r2SCAN meta-GGA gives CsGe (space group I41/acd) an electron effective mass of 0.65 m₀. r2SCAN shifted to the HSE06 gap with spin–orbit coupling predicts that SrBi2S4 (space group Cmcm) has an a-axis refractive index at 589 nm of 4.29, a b-axis refractive index at 589 nm of 4.12 and a refractive index n_c at 589 nm of 3.90. r2SCAN meta-GGA predicts that Ca2Pt3Ga (space group R-3m) has a principal component of the electric field gradient at the calcium site of -0.13 ×10²¹ V/m², an EFG asymmetry (Ca) of 0.00, a magnitude of the Ca quadrupole coupling constant of 0.132 MHz, a highest zero-field quadrupole resonance frequency of the Ca nuclei of 0.028 MHz, a principal component of the electric field gradient at the gallium site of -5.92 ×10²¹ V/m² and an EFG asymmetry (Ga) of 0.00. r2SCAN meta-GGA gives LaEuH5 (space group I4_1md) a μ_0M_s of 0.93 T and a spin polarization at E_F of 87 %. HSE06 hybrid DFT predicts that Rb3Sr3IO8 (space group R-3m) has a calculated band gap E_g of 1.8 eV. r2SCAN meta-GGA predicts that CaInSn (space group P2_1/c) has a Ca 3d partial density of states at the Fermi level per eV per Ca atom of 0.15, an In 5s partial density of states at the Fermi level per eV per In atom of 0.073, an In 5p partial density of states at the Fermi level per eV per In atom of 0.12, a Sn 5s partial density of states at the Fermi level per eV per Sn atom of 0.024 and a Sn 5p partial density of states at the Fermi level per eV per Sn atom of 0.14. r2SCAN meta-GGA predicts that In2Ga3Bi (space group C2/m) has a small-sphere absorption in water over the 400–700 nm range of 8.4 μm²/μm³ and a small-sphere absorption in water over the 700–1350 nm range of 2.5 μm²/μm³. r2SCAN meta-GGA gives NiPt8 (space group I4/mmm) an average QTAIM atomic volume of Ni of 9.9 Å³ and an average QTAIM atomic volume of Pt of 15.8 Å³. r2SCAN meta-GGA predicts that AcRhTeO6 (space group P312) has an electron effective mass in the ab plane of 1.6 m₀ and a c-axis electron effective mass of 3.9 m₀. r2SCAN meta-GGA gives Sr2NiAuAs2 (space group P-6m2) a L* (CIELAB colour) of 67, a CIE 1976 a* coordinate of -5, a CIELAB b* of 3 and a CIELAB chroma C* of 6. r2SCAN+rVV10 gives AgTe5 (space group Cmcm) a modulus of rigidity (G) of 13.1 GPa, a Young's modulus of 36.4 GPa, a Poisson's coefficient ν of 0.38, a crystal density of 7.03 g/cm^3, a bulk modulus under hydrostatic loading of 51.0 GPa and a universal anisotropy index A^U of 2.7. r2SCAN+rVV10 gives C18H12N2S2 (space group C2) a principal component of the electric field gradient at the nitrogen site of -7.71 ×10²¹ V/m², an EFG asymmetry (N) of 0.44, a magnitude of the N quadrupole coupling constant of 3.81 MHz, a highest zero-field quadrupole resonance frequency of the N nuclei of 3.28 MHz, a principal component of the electric field gradient at the sulfur site of 20.1 ×10²¹ V/m² and an EFG asymmetry (S) of 0.47.